When Cl on O's site next to N on O's site in monoclinic ZrO2 [P21/c] (charge +1, spin 1/2, on the O site with 3 Zr at a mean 2.09 Å and the O site with 3 Zr at a mean 2.09 Å, about C1 symmetry, nucleus: Zr with 5 O at 2.04 to 2.24 Å, 1 N at 2.16 Å and 1 Cl at 2.63 Å, 2.16 Å from the atom with the most spin) is calculated with HSE (remark: this charge is never the stable one; the isotropic part lacks core polarization), the ⁹¹Zr dipolar hyperfine term T (A∥ = a_iso + 2T) is -0.77 MHz.